## C12H8N2O4 (P-1)
PBEsol+D3(BJ) results
remark: doubtful
hole conductivity effective mass (directional harmonic mean): 4.846 m0

## C10H10Br4N2Pt (C2/m, No. 12), +1.5% shear strain between [001] and [010]
rVV10 results
electron band mass: 2.78 m0

## Ga5N2P2As (Imm2, No. 44), -1% uniaxial strain along [010]
evGW@r2SCAN results
calculated minimum vertical band gap: 1.495 eV

## Ta2V (I4/mmm, No. 139)
r2SCAN meta-GGA results
D_calc: 13.85 g cm⁻³
mean nearest-neighbour (NN) spacing: 2.733 Å
a: 3.192 Å
length of lattice vector c: 9.722 Å
average distance from the V site to its 8 nearest neighbors: 2.733 Å

## PbGe2SSe2 (Imm2, No. 44), at 2 GPa
r2SCANh results
photon energy at which the absorption coefficient reaches 10 μm⁻¹: 1.550 eV
reflectance (589 nm): 50.69 %
589 nm refractive index: 5.306
extinction coefficient at 589 nm: 1.812
193 nm refractive index: 1.065
extinction coefficient at 193 nm: 2.111

## SnPt4S7Se3 (P3m1, No. 156), at 3 GPa
rev-vdW-DF2 results
DOS within ~0.4 eV of EF: 0.173 states/eV per atom

## InSiO3 (P-31m, No. 162), -3% uniaxial strain along [1-100], other dimensions held
r2SCAN meta-GGA results
hole conductivity effective mass (directional harmonic mean): 0.992 m0
energy relative to the unstrained structure: 10.69 meV/atom
uniaxial stress (tension positive): -8.148 GPa

## C3H9ISn (P21/m, No. 11)
rVV10 results
lowest zone-center optical phonon frequency (negative if imaginary): -32.77 cm-1